DFT results

Within r²SCAN, interstitial Mo (Mo_i) in rhombohedral LiNbO3 [R3c] (remark: the spin is unsure; a lower state may be missing; the guest may have taken a host atom's site) is found to have an on-site magnetic moment of Mo in the +3 charge state, integrated over the PAW sphere of 2.23 μB.